Computed values

r²SCAN+U gives WTl4F7 in C2/m a n(F 2p) per atom summed over filled states of 5.6 and a centre of gravity of the occupied F 2p states with respect to the top of the valence band of -4.83 eV.
r2SCAN gives RhMgTeO6 in P-31c a Te–O nearest-neighbor distance of 1.94 Å, a Rh–O nearest-neighbor distance of 1.99 Å and a Mg–O nearest-neighbor distance of 2.14 Å.
r2SCAN predicts that GaZn3Ti2 in Pmm2 has a n(Ti 3d) per atom summed over filled states of 3.2, a mean energy of the filled titanium 3d states measured from the Fermi level of -1.41 eV, a n(Zn 3d) per atom summed over filled states of 9.9, a mean energy of the filled zinc 3d states measured from the Fermi level of -7.48 eV, a n(Ga 4s) per atom summed over filled states of 1.3 and a mean energy of the filled gallium 4s states measured from the Fermi level of -7.13 eV.
r2SCAN predicts that Zr6NbAu in I4/mmm has a bandwidth of hyperbolic dispersion of 0.00 eV and a mean ε2 over 800–2500 nm (interband only, no Drude term) of 57.
r²SCAN with spin–orbit coupling predicts that Ca2LuSbO6 in C2/m has a r2SCAN-calculated gap including spin-orbit effects of 4.21 eV.
r²SCAN+rVV10 predicts that N2S3O in Cc has an electron effective mass m_e* at 10° from c of 7.2 mₑ, an electron effective mass m_e* along the b direction of 14 mₑ and an electron effective mass at 10° from the normal to the bc plane of 21 mₑ.
r2SCAN gives Na4Ce3HoS8 in R-3m a hull distance of 7 meV/atom, a ρ of 3.99 g/cm³ and a net magnetic moment excluding Ho 4f moments of 3 μB per formula unit.
r2SCAN predicts that In2H3P3O9 in P63/m has a n(In 5s) per atom summed over filled states of 0.5, a centre of gravity of the occupied In 5s states with respect to the top of the valence band of -5.77 eV, a n(In 5p) per atom summed over filled states of 0.8, a centre of gravity of the occupied In 5p states with respect to the top of the valence band of -3.98 eV, a n(H 1s) per atom summed over filled states of 1.0 and a centre of gravity of the occupied H 1s states with respect to the top of the valence band of -3.27 eV.
r2SCAN predicts that NpAlLaO6 in P-31c has a m_e* of 12.00 mₑ.
HSE06 gives AuMgLaTe3 in P21/m a calculated E_g^dir of 0.55 eV, a bandgap calculated with spin–orbit coupling (SOC) of 0.36 eV and a calculated lowest direct bandgap including spin-orbit interaction of 0.45 eV.
r²SCAN with spin–orbit coupling gives Ga3Cl7 in Pna21 a spin-splitting energy ΔE (VB) of 0.00 meV and a SOC-induced conduction-band spin splitting of 7 meV.
r2SCAN predicts that Ga3Pt4Ba2Sb in P-4m2 has a Fermi-level density of states of 0.36 per eV per atom.
r2SCAN gives AlInPd6 in P4/mmm a Fermi-level density of states of 0.74 per eV per atom.
r2SCAN gives PtZr5 in Cm an average QTAIM charge of Zr of 0.43 e and an average QTAIM charge of Pt of -2.13 e.
r2SCAN gives Sr2Zn2Si in C2/m a volume of 26.6 Å3/atom.
r2SCAN gives ThMn4Al8 in I4/mmm a magnetic moment per atom of 0.00 Bohr magnetons per atom.